Computed values

According to PBEsol + Kubo-Greenwood, randomly placed Hf atoms on Al sites in Al (Fm-3m) (12.0 per 100 lattice sites, atoms at rest, averaged over directions) has a residual resistivity of 60.4 μΩ cm and a residual resistivity per defect concentration of 5.0 μΩ cm per % of sites. According to r2SCAN + Kubo-Greenwood on PBEsol geometries, gallium atoms randomly occupying aluminum lattice sites in cubic ruthenium aluminide (Pm-3m) (12% of Al sites, equivalent to 6.1 per 100 total lattice sites, no thermal vibrations, isotropic average) has a residual resistivity of 2.2 μΩ cm and a residual resistivity per defect concentration of 0.36 μΩ cm per % of sites. According to LDA + Kubo-Greenwood on PBEsol geometries, phosphorus atoms randomly occupying aluminum lattice sites in cubic scandium trialuminide (Pm-3m) (4% of Al sites, equivalent to 2.9 per 100 total lattice sites, no thermal vibrations, isotropic average) has a residual resistivity of 19.7 μΩ cm and a residual resistivity per defect concentration of 6.8 μΩ cm per % of sites. At the LDA + Kubo-Greenwood on PBEsol geometries level, titanium atoms randomly occupying silicon lattice sites in orthorhombic titanium monosilicide (Pnma) (6.2 defects per 100 total sites or 12% of Si sites, initial moments parallel, no phonons, isotropic average, spin-up and spin-down conductivities summed) (remark: spin mixing could raise it; may be somewhat high, as the method gives the perfect crystal a resistivity too; the host has few or slow carriers, so it may be off severalfold; relaxed without spin) shows a residual resistivity of 169 μΩ cm and a residual resistivity per defect concentration of 27 μΩ cm per % of sites.